Simulation summary

Compound & Case & Theory & Remark & Result \\
\hline
Be-doped rock-salt MgO (1 Be replacing Mg in 16 formula units) & (111) film clamped to the lattice of NbN, space group Cm, pseudocubic axes a ≤ b ≤ c, single domain at 0 K and fixed strain & r²SCAN+rVV10 with PBEsol's Born charges and ε∞ & this method missed its lab check; r2SCAN+rVV10 misses the rise in permittivity seen in real (Be,Mg)O films & mean static permittivity 12.8; static permittivity normal to the film 12.3; static permittivity along a 12.2; static permittivity along b 13.0; static permittivity along c 13.0 \\
Hf$_{0.5}$Zr$_{0.5}$O$_2$ in the tetragonal P42/nmc phase & in-plane lattice fixed to the polar phase's (111) plane at 0% biaxial strain, most stable orientation of this phase, one Hf$_{16}$Zr$_{16}$O$_{64}$ special quasirandom structure & DFT (LDA) & the same calculation in r2SCAN+rVV10 missed its lab check; functionals disagree widely & mean static permittivity (at fixed strain) 47.3; static permittivity normal to the film (at fixed strain, with its fourfold axis at about 55° to the film's normal) 48.3; lowest principal static permittivity (at fixed strain) 19.0; middle principal static permittivity (at fixed strain) 56.9; highest principal static permittivity (at fixed strain) 65.8 \\
perovskite phase of SrSnO$_3$ & (111) film at 0% biaxial strain, space group Pnma, pseudocubic axes a ≤ b ≤ c, single domain at 0 K and fixed strain & DFT-PBEsol & not checked against measurements & mean static permittivity 17.2; static permittivity normal to the film 17.8; static permittivity along a 18.0; static permittivity along b 16.8; static permittivity along c 16.8 \\
ZrO$_2$ with the monoclinic P21/c structure, Bi acceptors on 6.25% of the cation sublattice, O-site vacancies (1.56%) providing charge compensation & 0 GPa, Zr$_{30}$Bi$_2$O$_{63}$ quasirandom supercell, single configuration & hybrid DFT (HSE06) & - & mean static permittivity (at fixed strain) 20.3; lowest principal static permittivity (at fixed strain) 17.3; middle principal static permittivity (at fixed strain) 21.2; highest principal static permittivity (at fixed strain) 22.3 \\